According to HSE06, intermetallic Ni2Zn3Sn (Fd-3m) has a calculated energy gap of 0.00 eV.
At the r2SCAN level, the lanthanum yttrium boride LaY2B6 (R-3m) shows a net spin moment of 0.00 μB/atom.
According to HSE06, potassium thiocyanate (Pbcm) has a calculated minimum vertical gap between the valence and conduction bands of 5.34 eV.
At the r2SCAN level, PdAu19Tl9PbAs4P16 (Pm) shows a net spin moment of 0.00 μB/atom.
According to r2SCAN, RbKPdTeO5 (P21/m) has a bulk modulus K of 77 GPa.
At the r2SCAN level, the (11-1) face of TbCuTeS (P21/c) shows a γ_surf of 0.54 J/m^2.
According to HSEsol, the barium cadmium zinc selenide BaCd18Zn17Se36 (I-42m) has a volume of 25.5 Å3/atom.
According to r2SCAN, the scandium aluminum oxide ScAl3O6 (R3) has a heat of formation of -3.39 eV per atom.